First-principles data

Q: What does r²SCAN give for the Mo-H pair (Mo on Cu's site and interstitial H) in Cu (Fm-3m) (108-site supercell)?
A: The Mo–H distance in the lowest-energy configuration found is 1.87 angstrom.